r2SCAN on HSE06 geometries run on gallium arsenide, Hf dopant on a Ga site, charge 0, spin 1/2, about D2 symmetry, nucleus: As with 4 Ga at 2.44 to 2.46 Å, 6.23 Å from the atom with the most spin, mean of 4 alike (remark: another electronic state than HSE06's; the isotropic part lacks core polarization; in a test radical the isotropic part was over 25% off the all-electron value) finished: isotropic ⁷⁵As hyperfine coupling a = 17.6 MHz, axial ⁷⁵As hyperfine coupling b (A∥ = a + 2b) = 1.65 MHz